Simulation summary

Within revPBE, Co₃FeY₂B₄ (space group C222, orthorhombic) (ε_[001] = +2.4%, uniaxial) is found to have a calculated band gap of 0.0 eV. Within PBE+D3(BJ), SnZrS₃Se (space group P3m1, trigonal) is found to have a volume of 23 Å³/atom. PtNi5Si3 (space group Amm2) (+2.4% biaxial strain in the (001) plane, other dimensions held) was studied in DFT-PBE, where its density of states within about 0.2 eV of the Fermi level equals 0.280 states/eV per atom. MgSn₂Cd₃Se₆ (space group P4mm, tetragonal) was studied in vdW-DF-cx, where its calculated band gap equals 0.0 eV.